DFT-r2SCAN predicts that cubic ScMgZrIr intermetallic in #216 has a Re ε$_{r}$ at 633 nm wavelength of 4.2 and an ε$_{2}$ at 633 nm of 14.

DFT-r2SCAN predicts that hexagonal As1 C2 Nb4 Sn1 in #187 has a Re ε$_{r}$ at 633 nm wavelength of 0.06 and an ε$_{2}$ at 633 nm of 21.

DFT-r2SCAN predicts that monoclinic Co$_{3}$Ir$_{2}$ intermetallic in #12 has a Re ε$_{r}$ at 633 nm wavelength of -4.1 and an ε$_{2}$ at 633 nm of 33.

r2SCAN+rVV10 predicts that hexagonal EuAgSb (europium silver antimonide) in #194 has a Re ε$_{r}$ at 633 nm wavelength of 21 and an ε$_{2}$ at 633 nm of 11.

DFT-r2SCAN predicts that rhombohedral Zr$_{2}$AgZn$_{16}$ intermetallic in #160 has a Re ε$_{r}$ at 633 nm wavelength of 3.6 and an ε$_{2}$ at 633 nm of 23.

r2SCAN+rVV10 gives orthorhombic Sr$_{4}$Bi$_{2}$N (strontium bismuth nitride) in #65 a Re ε$_{r}$ at 633 nm wavelength of 6.4 and an ε$_{2}$ at 633 nm of 2.9.

DFT-r2SCAN predicts that tetragonal Ti$_{2}$FeNi intermetallic in #123 has a Re ε$_{r}$ at 633 nm wavelength of 6.0 and an ε$_{2}$ at 633 nm of 20.

DFT-r2SCAN predicts that hexagonal Y$_{3}$IrGa$_{3}$Si$_{2}$ (yttrium iridium gallium silicide) in #189 has a Re ε$_{r}$ at 633 nm wavelength of 8.9 and an ε$_{2}$ at 633 nm of 26.

DFT-r2SCAN predicts that CrMnFe2 in F-43m has a Re ε$_{r}$ at 633 nm wavelength of -4.4 and an ε$_{2}$ at 633 nm of 28.

r2SCAN+rVV10 predicts that monoclinic Ni$_{2}$IrTe$_{6}$ (nickel iridium telluride) in #12 has a Re ε$_{r}$ at 633 nm wavelength of -5.6 and an ε$_{2}$ at 633 nm of 21.

DFT-r2SCAN gives tetragonal WFe$_{2}$Pt intermetallic in #119 a Re ε$_{r}$ at 633 nm wavelength of 10 and an ε$_{2}$ at 633 nm of 29.

DFT-r2SCAN predicts that tetragonal LaMg$_{4}$Zn$_{8}$ intermetallic in #139 has a Re ε$_{r}$ at 633 nm wavelength of -21 and an ε$_{2}$ at 633 nm of 34.

DFT-r2SCAN predicts that HoCoC2 in Amm2 has a Re ε$_{r}$ at 633 nm wavelength of 5.0 and an ε$_{2}$ at 633 nm of 13.

DFT-r2SCAN gives orthorhombic La$_{4}$Pt$_{3}$Sn intermetallic in #25 a Re ε$_{r}$ at 633 nm wavelength of 0.09 and an ε$_{2}$ at 633 nm of 15.

r2SCAN+rVV10 predicts that tetragonal CaIn$_{2}$Bi intermetallic in #119 has a Re ε$_{r}$ at 633 nm wavelength of -21 and an ε$_{2}$ at 633 nm of 23.

DFT-r2SCAN predicts that tetragonal Ni$_{2}$CuGa$_{2}$ intermetallic in #127 has a Re ε$_{r}$ at 633 nm wavelength of 5.5 and an ε$_{2}$ at 633 nm of 20.